First-principles data

| compound | space group | case | method | remark | result |
|---|---|---|---|---|---|
| rhombohedral Pt$_{3}$Te$_{5}$Se | R3 | - | DFT (PBE) | - | lattice constant a 6.995 Å; lattice constant c 16.11 Å |
| 3R-molybdenum diselenide | - | sheet, 3 layers | HSE06@PBE | doubtful | electron affinity 3.75 eV |
| monoclinic Sc$_{2}$Nb$_{2}$AuAg(010) surface | Cm | 9.1 Å film | DFT (PBE) | - | work function 3.61 eV |
| MoCoSi | Pnma | - | DFT (PBE) | - | bulk modulus 243 GPa |
| cubic TiNb$_{3}$C$_{4}$ | Pm$\bar{3}$m | - | DFT (PBEsol) | - | bulk modulus 310 GPa |
| MgIn | - | (110) film, about 9 Å thick ({100} on the underlying cubic axes), with Ag for the outermost In | DFT (PBEsol) | - | theoretical band gap 0.00 eV |
| tetragonal YSc$_{2}$N$_{3}$ | P4/mmm | - | DFT (PBEsol) | - | lattice constant a 3.270 Å; lattice constant c 13.79 Å |
| CaHBr | P4/nmm | sheet, 1 layer | DFT (PBE) | - | electron affinity 2.76 eV |